DFT results

We ran r²SCAN with HSE06 band edges on Gd on Sr's site in SrHfSi3O9 (P-6c2) (in the growth that favours it most) and found that its formation energy with Fermi level in mid gap is 0.29 eV.
We ran r²SCAN with HSE06 band edges on the point defect Zr_In in InSeO4H (P-1) (2i site, fractional coordinates 0.31, 0.69, 0.49, growth regime where this defect forms most readily) and found that its formation energy with Fermi level in mid gap is 0.80 eV.
We ran r²SCAN with HSE06 band edges on Mg on Sc's site in Sr3Sc2O6 (I4/mmm) (in the growth that favours it most) and found that its formation energy with Fermi level in mid gap is -0.23 eV.
When a native Ta interstitial in T-TaYO$_4$ (in the growth that favours it most) is calculated with r²SCAN with HSE06 band edges (remark: further charges may be stable), the formation energy with Fermi level in mid gap is 1.65 eV.
We ran r²SCAN with HSE06 band edges on Al on the Zn site in GaZn$_2$AgO$_4$ (I-42m, no. 121) (in equilibrium with the phases into which the crystal would decompose) (remark: further charges may be stable) and found that its formation energy with Fermi level in mid gap is 0.50 eV.
We ran r²SCAN with HSE06 band edges on Mg on the Sc site in WSc$_2$O$_6$ (P4$_2$/mnm, no. 136) (in the growth that favours it most) (remark: further charges may be stable) and found that its formation energy with Fermi level in mid gap is 0.55 eV.
When Ta on the Ti site in brookite TiO$_2$ (in the growth that favours it most) is calculated with r²SCAN with HSE06 band edges (remark: further charges may be stable), the formation energy with Fermi level in mid gap is -1.42 eV.
We ran r²SCAN with HSE06 band edges on Sb on Ge's site in Bi2Ge3O9 (P63/m) (in the growth that favours it most) and found that its formation energy with Fermi level in mid gap is 1.37 eV.
When Cl on O's site in Ca3WO6 (R-3) (site 18f at 0.03 0.19 0.4, in the growth that favours it most) is calculated with r²SCAN with HSE06 band edges (remark: further charges may be stable), the formation energy with Fermi level in mid gap is 0.22 eV.
We ran r²SCAN with HSE06 band edges on Cr on V's site in LaV3O9 (P21/m) (site 4f at 0.44 0.57 0.3, in the growth that favours it most) and found that its formation energy with Fermi level in mid gap is 1.40 eV.
We ran r²SCAN with HSE06 band edges on interstitial H in Ba4Ga2O7 (P21/c) (in the growth that favours it most) and found that its formation energy with Fermi level in mid gap is 0.54 eV.
When F on the S site in UBa$_2$Na$_2$O$_2$S$_4$ (P-1, no. 2) (site 2i at 0.32 0.66 0.82, in the growth that favours it most) is calculated with r²SCAN with HSE06 band edges (remark: further charges may be stable), the formation energy with Fermi level in mid gap is 0.62 eV.